First-principles data

Compound  Symmetry  Theory  Remark  net magnetic moment μ [μB/atom]
tetragonal SrZnAl₂Si  I4mm  DFT (PBE)  -  0.0
tetragonal NaTcAs  P4/nmm  r2SCAN+rVV10  the magnetic order is undecided  0.0
tetragonal BeB₂C₂  I4̄2d  DFT (PBE)  -  0.0
CrSb3  Im-3  r2SCAN+rVV10  -  0.8
tetragonal HgBeSiS₄  I4̄  r2SCAN+rVV10  -  0.0
cubic Rb₂LiScF₆  Fm3̄m  HSE06 hybrid DFT  -  0.0
monoclinic trilithium hexafluoroferrate  P2₁/c  r2SCAN+U  the magnetic order is undecided  0.5
monoclinic CaMn₃GeO₈  Cm  r2SCAN+U  -  0.0
HgCl2  Pnma  r2SCAN+rVV10  -  0.0
orthorhombic sulfur monobromide  Aea2  r2SCAN+rVV10  -  0.0
tetragonal ErPdB₄  I4/mmm  r2SCAN meta-GGA  4f moments left out  0.0
InAlSi2O6  P21  r2SCAN meta-GGA  -  0.0
orthorhombic K₂ZrSiO₅  Pnma  r2SCAN meta-GGA  -  0.0
LiMgF3  R-3  PBE0  -  0.0
Cs4Au3PH2  Amm2  r2SCAN+rVV10  -  0.0
monoclinic KMn(SO₄)₂  C2/m  r2SCAN+U  -  0.0
NiAs-type manganese monoselenide  -  r2SCAN+rVV10  -  0.0
rhombohedral LaLuN₂  R3̄m  HSE06 hybrid DFT  -  0.0
monoclinic Cs₃Fe₂Cl₇F₂  C2  r2SCAN+U+rVV10  -  0.0
hexagonal LuCd₂  P6/mmm  r2SCAN meta-GGA  -  0.0
monoclinic K₂Cu₂HfSe₄  C2/m  r2SCAN meta-GGA  -  0.0
tetragonal LaRuSi₃  I4mm  r2SCAN meta-GGA  -  0.0
tetragonal Ni₉Ga₇  I4/mmm  r2SCAN meta-GGA  -  0.0
Ba2SiTeS3  Pnma  HSEsol  -  0.0